| Compound | Space group | Functional | Frequency of the lowest Γ-point optical mode (negative values denote imaginary frequencies) [cm⁻¹] |
|---|---|---|---|
| SrAl2S4 | I422 | PET-MAD-S 1.6+D3(BJ) (machine-learned potential) | 74.10 |